aqueous cleavage of the Ge-Si bond of Ge(OSiH3)3-SiH3 (a cluster model of SiGe under its native oxide) by water, adduct-free direct route in pure H₂O, 3 explicit waters in addition to the reactants
functional: ωB97M-V/SMD//B3LYP-D4
remark: this method missed its lab check
free energy of the pre-reaction complex with respect to the isolated reactants at 25 °C: 24.6 kJ/mol
ΔG_TS vs. isolated reactants (Ge–O formation + Ge–Si scission + H transfer, T = 25 °C): 183.6 kJ/mol
Gibbs free energy change from the separated reactants to the product complex at 25 °C: 9.5 kJ/mol

aqueous cleavage of the Si-H bond of SiH(SiH3)2-H (a cluster model of silicon) by HO2⁻ (keeping its O-O bond), 3 additional explicit H₂O, etchant at 1 mol L⁻¹, associative reaction path
functional: r2SCAN-D4/SMD//B3LYP-D4
remark: this method missed its lab check
free energy of the pre-reaction complex with respect to the isolated reactants at 25 °C: 23.3 kJ/mol
ΔG_TS1 relative to the sum of the isolated reactants (Si–O bond making, T = 25 °C): 29.4 kJ/mol
free energy of the adduct intermediate relative to the isolated reactants at 25 °C: 21.1 kJ/mol
relative Gibbs energy of TS2 (Si-H cleavage and H transfer, 25 °C, separated reactants = 0): 55.4 kJ/mol
Gibbs free energy change from the separated reactants to the product complex at 25 °C: -38.2 kJ/mol

aqueous Ga-O scission with F⁻ as the etching species (GaF2(H2O)-OGa(OH)2(H2O) cluster for Ga2O3), plus 3 explicit H2O, etchant conc. 1 M, route beginning with attachment of the incoming group to the metal
functional: ωB97M-V/C-PCM//B3LYP-D4
remark: this method missed its lab check; includes the metal's uptake of water; the metal may hold too few waters; forms with a further bridge, which can be much lower, were left out
free energy of the pre-reaction complex with respect to the isolated reactants at 25 °C: -26.3 kJ/mol
ΔG_TS1 relative to the sum of the isolated reactants (Ga–F bond making, T = 25 °C): -6.9 kJ/mol
relative free energy of the pre-cleavage intermediate carrying a new non-aqua ligand on the metal (25 °C, sum of isolated reactants set to zero): -57.5 kJ/mol
ΔG‡(TS2) with respect to the separated reactants for Ga–O bond scission at 25 °C: -21.1 kJ/mol
Gibbs free energy change from the separated reactants to the product complex at 25 °C: -33.1 kJ/mol

hydrolysis of the Si–N bond in the silicon nitride cluster model Si(NH2)2F-NH2 by water in aqueous solution, pure water, 3 explicit water molecules added, via the associative pathway
functional: r2SCAN-D4/SMD//B3LYP-D4
remark: this method missed its lab check
free energy of the pre-reaction complex with respect to the isolated reactants at 25 °C: 11.7 kJ/mol
ΔG_TS1 relative to the sum of the isolated reactants (Si–O bond making, T = 25 °C): 35.7 kJ/mol
free energy of intermediate 1 (adduct) at 25 °C with respect to the separated reactants: 33.3 kJ/mol
free energy of the second transition state (3 hydrogen transfers) with respect to the isolated reactants at 25 °C: 41.9 kJ/mol
free energy of intermediate 2 (an adduct) with respect to the isolated reactants at 25 °C: -33.0 kJ/mol
ΔG(TS3, Si–N cleavage) vs. separated reactants at 25 °C: -9.0 kJ/mol

aqueous oxidation of the Si-Si bond of Si(SiH3)(CH3)(OH)-SiH3 (a cluster model of silicon with carbon) by peracetic acid, 3 additional explicit water molecules, 1 M etchant, stepwise oxidation
functional: PBE0-D3(BJ)/SMD//B3LYP-D4
remark: this method missed its lab check
free energy of the pre-reaction complex with respect to the isolated reactants at 25 °C: 18.2 kJ/mol
ΔG_TS1 relative to the sum of the isolated reactants (Si–O bond making, T = 25 °C): 100.7 kJ/mol
free energy of the adduct intermediate relative to the isolated reactants at 25 °C: 55.6 kJ/mol
TS2 free energy relative to the sum of the isolated reactants (Si-O forms as Si-Si and O-O break with H transfer, T = 25 °C): 77.1 kJ/mol
Gibbs free energy change from the separated reactants to the product complex at 25 °C: -498.1 kJ/mol

aqueous oxidation of the Si-H bond of Si(OSiH3)3-H (a cluster model of silicon's native oxide) by H2O2 with HCl, stepwise oxidation by 1 molar preassociated etchant with 3 added explicit waters
functional: PBE0-D3(BJ)/SMD//B3LYP-D4
remark: this method missed its lab check
free energy of the pre-reaction complex with respect to the isolated reactants at 25 °C: 37.9 kJ/mol
free energy of the adduct intermediate relative to the isolated reactants at 25 °C: 88.1 kJ/mol
Gibbs free energy of TS2 (H–O bond formation, Si–H and O–O bond cleavage) relative to the separated reactants at 25 °C: 111.7 kJ/mol
Gibbs free energy change from the separated reactants to the product complex at 25 °C: -432.7 kJ/mol

Si–N bond scission by aqueous HF/H3PO4 in the SiN_x model cluster Si(OH)3-NH2, extra explicit H2O: 3, etchant: 1 mol/L, preassociated, mechanism: associative
functional: PBE0-D3(BJ)/SMD//B3LYP-D4
remark: this method missed its lab check
free energy of the pre-reaction complex with respect to the isolated reactants at 25 °C: -19.7 kJ/mol
Gibbs free energy of the first transition state (Si-F bond formation and H transfer) relative to the separated reactants at 25 °C: 1.3 kJ/mol
free energy of the adduct intermediate relative to the isolated reactants at 25 °C: -46.1 kJ/mol
ΔG‡(TS2) with respect to the separated reactants for Si–N bond scission at 25 °C: -19.3 kJ/mol
Gibbs free energy change from the separated reactants to the product complex at 25 °C: -84.0 kJ/mol

aqueous oxidation of the Si-Si bond of Si(OSiH3)2(SiH3)-SiH3 (a cluster model of silicon under its native oxide) by peracetic acid, 3 additional explicit water molecules, 1 M etchant, stepwise oxidation
functional: ωB97M-V/SMD//B3LYP-D4
remark: this method missed its lab check
free energy of the pre-reaction complex with respect to the isolated reactants at 25 °C: 27.8 kJ/mol
Gibbs energy change at 25 °C on going from the separated reactants to transition state 1 (Si-O formation accompanied by 3 H transfers): 71.4 kJ/mol
free energy of the adduct intermediate relative to the isolated reactants at 25 °C: 71.1 kJ/mol
relative Gibbs energy of TS2 at 25 °C (forming Si–O, breaking Si–Si and O–O, separated reactants = 0): 88.1 kJ/mol
Gibbs free energy change from the separated reactants to the product complex at 25 °C: -526.4 kJ/mol